First-principles data

Formula & Case & Functional & Remark & Result \\
\hline
amorphous SiO$_{2}$ film surface with an areal OH density of 4.1/nm² & reaction O-[C3H9Si]* + MoOF4 → O-MoOF3* + [C3H9Si]F at a full inhibitor layer of (dimethylamino)trimethylsilane (bound by SiMe3(NMe2) + H* → SiC3H9* + C2H7N; 2.8 per nm²), less one molecule per cell,, 1.45 nm² cell, gas at 10 Pa & transition-state theory on ωB97M-V//r²SCAN+rVV10 & not checked against measurements; one patch of a glass that a learned potential made; the slab has a lower form; with estimated vibrations & log10 of the surface reaction rate constant relative to the adsorbed state, k in s⁻¹, T = 400 °C 1.4 \\
OH- and NH-terminated β-Si$_{3}$N$_{4}$(0001) (6.0 OH/nm², 6.0 NH/nm²) & reaction N-H* + RuO4 → N-RuO3(OH)*, 1.50 nm² cell, gas at 10 Pa & transition-state theory on rev-vdW-DF2//r²SCAN+rVV10 & this method missed its lab check on sticking probabilities; a lower path may exist; the slab has a lower form; with estimated vibrations & log10 of the surface reaction rate constant relative to the adsorbed state, k in s⁻¹, T = 250 °C -8.5 \\